First-principles data

Crystal, Theory, Remark, Result
"amorphous Te-Ge-As (23 at.% Ge and 19 at.% As, balance Te)", HSE06 hybrid DFT, a learned potential made the glass, calculated gap without tail states 1.37 eV
amorphous In-Sn-Si-Al-O (cation ratio In:Sn:Si:Al = 50:26:15:9), r2SCAN meta-GGA, a learned potential made the glass, static dielectric constant 13.4
amorphous Zr-Hf-Al-O (cation ratio Zr:Hf:Al = 63:30:7), r2SCAN meta-GGA, a learned potential made the glass, static dielectric constant 20.7
amorphous Ti-Nb-Al-O (cation ratio Ti:Nb:Al = 75:15:10), r²SCAN+rVV10, a learned potential made the glass, density 3.997 g/cm³; Young's modulus 117 GPa; mean coordination of the cations 5.57; mean bond length 1.934 Å; formation energy -3.20 eV/atom
amorphous ITZO (In:Zn:Sn = 81:11:8), r2SCAN meta-GGA, a learned potential made the glass, static dielectric constant 16.6
amorphous Hf-Si-Ta-Al-O (cation ratio Hf:Si:Ta:Al = 30:30:24:16), r²SCAN+rVV10, a learned potential made the glass, density 5.912 g/cm³; Young's modulus 102 GPa; mean coordination of the cations 5.11; mean bond length 1.908 Å; formation energy -3.22 eV/atom
"amorphous Se-As-Ge (24 at.% As and 10 at.% Ge, balance Se)", r²SCAN+rVV10, a learned potential made the glass, density 4.263 g/cm³; Young's modulus 13.9 GPa; mean coordination 2.45; mean bond length 2.405 Å; formation energy -0.0830 eV/atom
amorphous Si-La-O (cation ratio Si:La = 88:12), r2SCAN meta-GGA, a learned potential made the glass, static dielectric constant 6.30